With r²SCAN+rVV10, we obtain for a top Ni atom (originally bonded to 5 F) carrying 2 H (the surface has 2 F fewer) on NiF2(110) (lateral cell area of 1.20 nm²) a Bader partial charge on the nickel atom of 1.19 e, a summed ligand Bader charge of -0.85 e, an outward atomic displacement of Ni of -0.35 angstrom, a shortest bond length between the Ni atom and the surface of 1.96 angstrom and a remaining surface coordination of the Ni atom, ligands excluded of 3.
With r²SCAN+rVV10, we obtain for Ni incorporated on the Al sublattice in Al4Sb3As (space group P-43m, #215) (ordered alloy) a Bader charge on Ni for defect charge state q = -1 of 0.19 e.